Simulation summary

Hf5Zn3(110) surface (P4/mmm, #123), film thickness 11.3 Å by HSE06 → calculated Eg 0.00 eV
IrIn2O6(001) surface (P4_2/mnm, #136), film thickness 4.9 Å by LDA → calculated Eg 0.00 eV
Nb2WTiO8(010) surface (Cmmm, #65), film thickness 6.9 Å by HSE06 → calculated Eg 0.00 eV
TaWS4 (Pmmn, #59), two-dimensional crystal, layer count 3 by HSE06+D3(BJ) → calculated Eg 0.00 eV
RbAuSeS2(100) surface (C2/c, #15), film thickness 12.1 Å by HSE06 (remark: doubtful: the cells may differ in a second way, such as a distortion that only some of them made, so their differences needn't come from the stated change) → calculated Eg 2.63 eV
Ca2Ge3O8(110) surface (C2/m, #12), film thickness 15.4 Å by HISS → calculated Eg 5.83 eV
BaPdS2, (110) film, about 11 Å thick, with Pb for the outermost Ba by HSE06 → calculated Eg 1.58 eV
Mg2AgAlS4 (I-42m, #121) by HSE12s → calculated Eg 3.63 eV
TaSn2S3Te2Se (Cm, #8) by rev-vdW-DF2 → calculated Eg 0.00 eV
Ti5Ge(100) surface (Cmmm, #65), film thickness 3.9 Å by HSE06 → calculated Eg 0.00 eV
Nb2Pt3(001) surface (Immm, #71), film thickness 21.2 Å by HSE06 → calculated Eg 0.00 eV
HfZrZn4, (100) film, about 8 Å thick ({11-20} on the underlying hexagonal axes) by r2SCAN → calculated Eg 0.00 eV